[WC] PdCs2I6 in I4/mmm, (001) in-plane biaxial strain of +0.5% (remark: doubtful: the gap is so narrow that the bands may be crossed or inverted): calculated band gap = 0.13 eV
[HSE06@PBE] In2SeS in P3m1, at 3 GPa: calculated band gap = 1.31 eV
[r2SCAN] cubic lanthanum titanium trioxide, keeping the InTiO3 lattice: calculated band gap = 0.00 eV; vs expt.: unstrained LaTiO3 (phase not stated): band gap = 0.2 eV (antiferromagnetic insulating state, below 125 K)
[PBE] NiCoRuSi6 in Imm2, at 8 GPa: calculated band gap = 0.00 eV
[SCAN] TaLi2SbO6 in P4/m: calculated band gap = 2.06 eV
[GW (G0W0 from PBEsol)] tungsten trioxide in Pm-3m: calculated band gap = 1.07 eV; vs expt.: WO3 (phase not stated): band gap = 2.8 eV (orthorhombic)
[HSE03] Sn2PbBaO6 in P4/mmm: calculated band gap = 2.62 eV
[PBE] AlB2N3 in P-6m2: calculated band gap = 0.00 eV
[HSE06+D3(BJ)-ATM] SrCaRu2O6 in I-42m, +3% uniaxial strain along [110]: calculated band gap = 0.00 eV
[TPSS] HgCdSeTe in R3m: calculated band gap = 0.00 eV
[PBEsol] Ni3PtGe2Si2 in Amm2: calculated band gap = 0.00 eV
[HSE06@PBE] rhombohedral lithium niobate in R3c, -1.5% axial strain in the [11-20] direction: calculated band gap = 5.44 eV; vs expt.: unstrained LiNbO3 (trigonal, R3c): band gap = 4.0 eV